Calculated properties

| Compound | Space group | Theory | Magnetization M [μ_B/atom] |
|---|---|---|---|
| hingganite YBeSiO₄(OH) | - | r²SCAN | 0.00 |
| FeB2 | P213 | r²SCAN | 0.00 |
| YZrGa4 | I-4m2 | r²SCAN | 0.00 |
| RbLuZr2O6 | R-3 | r²SCAN | 0.00 |